DFT results

crystal, system, theory, remark, Pd 3d5/2 core-level binding energy relative to EF (calibrated against one experimental peak) [eV], Pd 3d5/2 BE shift from the substrate signal [eV], initial-state component of the Pd 3d5/2 binding energy shift with respect to the substrate line [eV], final-state term of ΔEB(Pd 3d5/2) relative to the substrate peak [eV]
pristine palladium (111) substrate, "surface Pd atom (bonded to H and 9 Pd, and to Si of the adsorbate; 0.1 Å above the adsorbate-free surface's top heavy atom) beside reacted SiH(NMe2)3 (split into C6H18N3Si (on Pd) and H (on Pd)), 0.95 nm⁻² coverage", r²SCAN ΔSCF on r²SCAN+rVV10 geometries, "its lab check passed, but had no case like this; other products may be lower", 336.13, 1.04, 0.40, 0.64